DFT results

- InAl2N3 (space group P3m1, #156), at 3 GPa: DFT (r2SCAN) V/N 11.9 Å³ per atom
- LaNiON (space group Pmmm, #47): HSE03 DOS within ~0.4 eV of E_F 0.157 states/eV per atom, maximum zone-centre phonon frequency ω_max of the modelled cell 697.3 cm⁻¹, alloy formation enthalpy from the P4/mmm parent compounds LaNiO2 and LaNiN2 -41.54 meV per atom
- Ti2AlC MAX phase (space group P6_3/mmc, #194): DFT (r2SCAN) V/N 13.9 Å³ per atom
- GaAl4N5 (space group Imm2, #44): PET-OMAD-S (machine-learned potential) V/N 10.7 Å³ per atom
- ScIrGa2 (space group Cmcm, #63), at 4.5 GPa: PET-OMat-S (machine-learned potential) (remark: without LO-TO splitting) highest optical phonon frequency at Γ 237 cm⁻¹
- SnHgS2 (space group R3m, #160): hybrid DFT (HSE06) calculated lowest direct bandgap 1.344 eV
- MgHgZn3Te5 (space group R3m): hybrid DFT (HSE06) V/N 31.2 Å³ per atom
- Nb6Cr (space group C2/m, #12), uniaxially strained by +1% along [100], zero transverse strain: DFT (PBEsol) lowest Γ-point phonon frequency excluding acoustic modes (imaginary reported as negative) 93.59 cm⁻¹
- Sc4GeSe2O (space group P2/m): hybrid DFT (HSE06) heat of formation -1.73 eV/atom
- CaLa2SnO6 (space group R3): MACE-MPA-0 (machine-learned potential) elastic stiffness c44 51.61 GPa, ν (Hill average) 0.279, polycrystalline longitudinal elastic wave velocity v_l 5.341 km/s, transverse elastic wave velocity in the polycrystal 2.960 km/s, Debye temperature from elastic constants 396.1 K
- RbLiTeBr6 (space group P312, #149), constrained to the RbLiTeCl6 lattice: DFT (PBEsol) (remark: without LO-TO splitting) highest optical phonon frequency at Γ 325 cm⁻¹
- wolframite-type gallium tantalate, biaxially strained by -1.2% in the (001) plane: hybrid DFT (HSE06) lowest Γ-point phonon frequency excluding acoustic modes (imaginary reported as negative) 118.8 cm⁻¹